Relaxed structures from a DFT study of SiH3 adsorbed on Si-terminated NbSi2(10-12) precovered with 6.5 Br per nm²

They can include metastable forms and reference structures, such as a clean host or a free molecule. Learned potentials proposed many of the starting structures, and made any amorphous part.

A slab (Br10H3Nb27Si61), relaxed in rev-vdW-DF2 with the first 45 atoms held:
101
Lattice="14.3393 0 0 -4.658 10.7008 0 0 0 22.5" pbc="T T F"
Si 10.837 1.617 6
Si 6.56 2.243 6.037
Si -0.275 5.184 6
Si 9.787 5.81 6.037
Si 2.952 8.751 6
Si -1.325 9.377 6.037
Si 13.782 0.504 6.487
Si 2.67 4.071 6.487
Si 5.897 7.638 6.487
Nb 8.364 0.541 6.881
Si 4.105 1.081 6.863
Nb 11.592 4.108 6.881
Si 7.332 4.648 6.863
Nb 0.479 7.674 6.881
Si 10.559 8.215 6.863
Nb 0.284 2.986 7.313
Nb 3.511 6.553 7.313
Nb 6.738 10.12 7.313
Nb 1.702 0.082 7.744
Nb 4.929 3.648 7.744
Nb 8.156 7.215 7.744
Si 9.119 3.031 7.763
Si -1.993 6.598 7.763
Si 1.234 10.165 7.763
Si 12.238 1.901 8.138
Si 1.126 5.468 8.138
Si 4.353 9.035 8.138
Si 6.803 2.023 8.588
Si 2.526 2.649 8.626
Si 10.03 5.59 8.588
Si 5.753 6.216 8.626
Si -1.082 9.157 8.588
Si 8.981 9.783 8.626
Si 9.748 0.911 9.076
Si -1.364 4.478 9.076
Si 1.863 8.045 9.076
Nb 4.331 0.947 9.47
Si 0.071 1.487 9.451
Nb 7.558 4.514 9.47
Si 3.298 5.054 9.451
Nb 10.785 8.081 9.47
Si 6.525 8.621 9.451
Nb 10.589 3.393 9.901
Nb -0.523 6.96 9.901
Nb 2.704 10.526 9.901
Nb 11.995 0.499 10.288
Si 5.061 3.42 10.319
Nb 0.899 4.074 10.343
Si 8.327 7.016 10.33
Nb 4.121 7.631 10.294
Si -2.803 10.577 10.336
Si 8.204 2.291 10.693
Si 11.394 5.864 10.698
Si 0.336 9.412 10.723
Si 1.751 6.675 11.127
Si 9.172 9.565 11.14
Si 4.959 10.187 11.133
Si 12.845 3.052 11.207
Si 5.938 5.977 11.176
Si 2.666 2.433 11.328
Si 8.961 4.861 11.725
Si -2.128 8.43 11.746
Si 5.703 1.306 11.752
Nb 0.237 1.334 12.01
Nb 3.58 4.981 11.96
Si -0.829 5.409 12.037
Nb 6.781 8.531 12.095
Si 2.577 8.997 12.147
Si 10.403 1.834 12.15
Nb 3.342 0.157 12.439
Nb 6.556 3.772 12.385
Nb 9.778 7.372 12.481
Nb 7.964 0.798 12.82
Nb 11.174 4.361 12.83
Si 12.173 0.28 12.887
Si 4.446 7.508 12.884
Nb 0.167 7.845 12.866
Si 1.278 4.904 12.985
Si 7.419 6.239 13.053
Si -3.665 9.843 13.127
Si 4.219 2.736 13.248
Si 8.841 3.112 13.492
Si -2.273 6.661 13.549
Si 0.965 10.225 13.514
Si 5.179 9.957 13.758
Si 12.51 2.405 13.919
Si 2.41 6.834 13.948
Br 0.717 2.838 14.314
H 9.523 7.454 14.382
Si 8.25 8.529 14.396
Br 6.434 5.138 14.865
Br -2.331 10.43 15.034
H 8.814 9.768 15.051
Br 6.792 0.434 15.31
Br 9.873 4.186 15.295
Br -0.916 7.271 15.353
Br 3.984 2.818 15.538
H 7.608 7.792 15.527
Br 5.342 9.55 16.01
Br 12.384 1.752 16.131
Br 2.742 6.51 16.165

A slab (Br10H3Nb27Si61), relaxed in rev-vdW-DF2 with the first 45 atoms held:
101
Lattice="14.3393 0 0 -4.658 10.7008 0 0 0 22.5" pbc="T T F"
Si 10.837 1.617 6
Si 6.56 2.243 6.037
Si -0.275 5.184 6
Si 9.787 5.81 6.037
Si 2.952 8.751 6
Si -1.325 9.377 6.037
Si 13.782 0.504 6.487
Si 2.67 4.071 6.487
Si 5.897 7.638 6.487
Nb 8.364 0.541 6.881
Si 4.105 1.081 6.863
Nb 11.592 4.108 6.881
Si 7.332 4.648 6.863
Nb 0.479 7.674 6.881
Si 10.559 8.215 6.863
Nb 0.284 2.986 7.313
Nb 3.511 6.553 7.313
Nb 6.738 10.12 7.313
Nb 1.702 0.082 7.744
Nb 4.929 3.648 7.744
Nb 8.156 7.215 7.744
Si 9.119 3.031 7.763
Si -1.993 6.598 7.763
Si 1.234 10.165 7.763
Si 12.238 1.901 8.138
Si 1.126 5.468 8.138
Si 4.353 9.035 8.138
Si 6.803 2.023 8.588
Si 2.526 2.649 8.626
Si 10.03 5.59 8.588
Si 5.753 6.216 8.626
Si -1.082 9.157 8.588
Si 8.981 9.783 8.626
Si 9.748 0.911 9.076
Si -1.364 4.478 9.076
Si 1.863 8.045 9.076
Nb 4.331 0.947 9.47
Si 0.071 1.487 9.451
Nb 7.558 4.514 9.47
Si 3.298 5.054 9.451
Nb 10.785 8.081 9.47
Si 6.525 8.621 9.451
Nb 10.589 3.393 9.901
Nb -0.523 6.96 9.901
Nb 2.704 10.526 9.901
Nb 12.008 0.494 10.29
Si 5.07 3.421 10.309
Nb 0.896 4.08 10.339
Si 8.323 7.022 10.332
Nb 4.123 7.63 10.289
Si -2.809 10.576 10.35
Si 8.217 2.292 10.687
Si 11.392 5.872 10.696
Si 0.333 9.408 10.714
Si 1.748 6.682 11.12
Si 4.967 10.182 11.124
Si 12.847 3.053 11.212
Si 5.933 5.969 11.174
Si 9.208 9.594 11.248
Si 2.667 2.422 11.254
Si 5.737 1.308 11.733
Si 8.968 4.862 11.715
Si -2.15 8.461 11.789
Nb 0.256 1.356 12.03
Nb 3.562 4.991 11.958
Si -0.843 5.418 12.032
Si 10.413 1.84 12.141
Nb 6.756 8.507 12.079
Si 2.594 8.991 12.114
Nb 3.396 0.199 12.402
Nb 6.574 3.758 12.377
Nb 9.767 7.367 12.468
Nb 7.991 0.791 12.817
Nb 11.17 4.37 12.83
Si 12.177 0.276 12.883
Si 4.43 7.511 12.884
Nb 0.16 7.859 12.87
Si 1.255 4.902 12.97
Si 4.245 2.773 13.062
Si 7.403 6.215 13.053
Si -3.575 9.909 13.303
Si 8.847 3.111 13.491
Si 1.034 10.199 13.486
Si -2.283 6.674 13.553
Si 5.22 9.955 13.748
Si 12.48 2.402 13.916
Si 2.402 6.814 13.94
Br 0.671 2.921 14.336
H 9.504 7.659 14.343
Si 8.048 8.406 14.421
Br 3.614 1.557 14.938
Br 6.368 5.057 14.86
H 8.39 9.73 15.031
Br 6.887 0.352 15.322
Br 9.856 4.207 15.292
Br -0.923 7.334 15.34
H 7.594 7.551 15.558
Br -3.368 9.894 15.624
Br 5.381 9.498 15.999
Br 12.352 1.757 16.125
Br 2.758 6.318 16.131

A slab (Br10H3Nb27Si61), relaxed in rev-vdW-DF2 with the first 45 atoms held:
101
Lattice="14.3393 0 0 -4.658 10.7008 0 0 0 22.5" pbc="T T F"
Si 10.837 1.617 6
Si 6.56 2.243 6.037
Si -0.275 5.184 6
Si 9.787 5.81 6.037
Si 2.952 8.751 6
Si -1.325 9.377 6.037
Si 13.782 0.504 6.487
Si 2.67 4.071 6.487
Si 5.897 7.638 6.487
Nb 8.364 0.541 6.881
Si 4.105 1.081 6.863
Nb 11.592 4.108 6.881
Si 7.332 4.648 6.863
Nb 0.479 7.674 6.881
Si 10.559 8.215 6.863
Nb 0.284 2.986 7.313
Nb 3.511 6.553 7.313
Nb 6.738 10.12 7.313
Nb 1.702 0.082 7.744
Nb 4.929 3.648 7.744
Nb 8.156 7.215 7.744
Si 9.119 3.031 7.763
Si -1.993 6.598 7.763
Si 1.234 10.165 7.763
Si 12.238 1.901 8.138
Si 1.126 5.468 8.138
Si 4.353 9.035 8.138
Si 6.803 2.023 8.588
Si 2.526 2.649 8.626
Si 10.03 5.59 8.588
Si 5.753 6.216 8.626
Si -1.082 9.157 8.588
Si 8.981 9.783 8.626
Si 9.748 0.911 9.076
Si -1.364 4.478 9.076
Si 1.863 8.045 9.076
Nb 4.331 0.947 9.47
Si 0.071 1.487 9.451
Nb 7.558 4.514 9.47
Si 3.298 5.054 9.451
Nb 10.785 8.081 9.47
Si 6.525 8.621 9.451
Nb 10.589 3.393 9.901
Nb -0.523 6.96 9.901
Nb 2.704 10.526 9.901
Nb 11.999 0.489 10.264
Si 5.075 3.425 10.326
Nb 0.903 4.08 10.342
Si 8.328 7.011 10.318
Nb 4.125 7.633 10.29
Si -2.799 10.594 10.346
Si 8.2 2.287 10.705
Si 11.401 5.872 10.68
Si 0.34 9.406 10.712
Si 1.752 6.686 11.124
Si 4.945 10.2 11.141
Si 12.856 3.067 11.196
Si 5.954 5.992 11.189
Si 9.165 9.555 11.225
Si 2.669 2.441 11.344
Si 8.943 4.906 11.727
Si 5.731 1.293 11.804
Si -2.168 8.468 11.794
Nb 0.23 1.348 12.033
Nb 3.585 4.999 11.954
Si -0.81 5.412 12.021
Nb 6.732 8.527 11.976
Si 10.438 1.839 12.155
Si 2.538 9.029 12.16
Nb 3.371 0.167 12.448
Nb 6.564 3.796 12.404
Nb 9.797 7.348 12.44
Nb 11.172 4.381 12.815
Nb 0.166 7.871 12.85
Si 12.198 0.224 12.858
Nb 8.025 0.815 12.876
Si 4.428 7.542 12.865
Si 1.287 4.911 12.99
Si 7.425 6.337 13.092
Si 4.234 2.775 13.244
Si -3.696 9.917 13.23
Si 8.862 3.145 13.468
Si -2.222 6.655 13.514
Si 0.973 10.257 13.633
Si 5.267 9.911 13.739
Si 12.525 2.409 13.834
Si 2.397 6.855 13.938
Br 0.714 2.874 14.329
H 8.151 0.991 14.847
Br 6.449 5.194 14.875
Br 9.483 8.548 14.9
Br -2.077 10.643 15.051
Br 9.889 4.189 15.291
Br -0.951 7.339 15.344
Si 6.819 0.339 15.448
Br 3.948 3.002 15.521
Br 5.658 9.225 15.895
Br 12.342 1.628 16.006
Br 2.713 6.573 16.166
H 6.27 1.456 16.256
H 2.717 9.934 16.273

A slab (Br10H3Nb27Si61), relaxed in rev-vdW-DF2 with the first 45 atoms held:
101
Lattice="14.3393 0 0 -4.658 10.7008 0 0 0 22.5" pbc="T T F"
Si 10.837 1.617 6
Si 6.56 2.243 6.037
Si -0.275 5.184 6
Si 9.787 5.81 6.037
Si 2.952 8.751 6
Si -1.325 9.377 6.037
Si 13.782 0.504 6.487
Si 2.67 4.071 6.487
Si 5.897 7.638 6.487
Nb 8.364 0.541 6.881
Si 4.105 1.081 6.863
Nb 11.592 4.108 6.881
Si 7.332 4.648 6.863
Nb 0.479 7.674 6.881
Si 10.559 8.215 6.863
Nb 0.284 2.986 7.313
Nb 3.511 6.553 7.313
Nb 6.738 10.12 7.313
Nb 1.702 0.082 7.744
Nb 4.929 3.648 7.744
Nb 8.156 7.215 7.744
Si 9.119 3.031 7.763
Si -1.993 6.598 7.763
Si 1.234 10.165 7.763
Si 12.238 1.901 8.138
Si 1.126 5.468 8.138
Si 4.353 9.035 8.138
Si 6.803 2.023 8.588
Si 2.526 2.649 8.626
Si 10.03 5.59 8.588
Si 5.753 6.216 8.626
Si -1.082 9.157 8.588
Si 8.981 9.783 8.626
Si 9.748 0.911 9.076
Si -1.364 4.478 9.076
Si 1.863 8.045 9.076
Nb 4.331 0.947 9.47
Si 0.071 1.487 9.451
Nb 7.558 4.514 9.47
Si 3.298 5.054 9.451
Nb 10.785 8.081 9.47
Si 6.525 8.621 9.451
Nb 10.589 3.393 9.901
Nb -0.523 6.96 9.901
Nb 2.704 10.526 9.901
Nb 12.001 0.49 10.272
Si 5.087 3.437 10.312
Nb 0.89 4.084 10.339
Si 8.314 6.997 10.319
Nb 4.136 7.621 10.302
Si -2.791 10.58 10.352
Si 8.205 2.3 10.707
Si 11.383 5.867 10.683
Si 0.337 9.408 10.719
Si 1.752 6.679 11.12
Si 4.959 10.188 11.135
Si 2.628 2.393 11.211
Si 12.844 3.072 11.196
Si 9.148 9.553 11.214
Si 5.985 5.997 11.287
Si 5.73 1.289 11.758
Si 8.894 4.91 11.769
Si -2.153 8.448 11.784
Nb 3.581 4.988 11.94
Nb 0.229 1.373 12.036
Si -0.818 5.4 12.024
Nb 6.749 8.509 11.997
Si 2.596 8.99 12.114
Si 10.418 1.834 12.184
Nb 6.539 3.746 12.432
Nb 9.791 7.35 12.409
Nb 3.359 0.175 12.517
Nb 8.001 0.779 12.828
Nb 11.153 4.377 12.819
Nb 0.163 7.858 12.849
Si 12.212 0.194 12.866
Si 4.45 7.509 12.906
Si 1.284 4.861 12.978
Si 4.199 2.729 13.061
Si -3.7 9.895 13.118
Si 7.421 6.29 13.314
Si 8.81 3.13 13.516
Si -2.231 6.651 13.505
Si 1.029 10.187 13.511
Si 5.25 9.938 13.735
Si 12.517 2.391 13.811
Si 2.385 6.795 13.936
Br 0.832 2.882 14.34
Br 9.766 8.673 14.915
Br 5.292 3.333 15.047
Br 3.023 0.337 15.166
Br 6.908 0.231 15.339
Br 9.934 4.188 15.289
Br -0.988 7.421 15.322
Si 6.953 6.203 15.649
H 5.5 6.472 15.818
Br 12.433 1.683 16.007
Br 5.548 9.512 15.962
Br 2.628 6.377 16.157
H 7.287 4.896 16.28
H 7.761 7.251 16.34
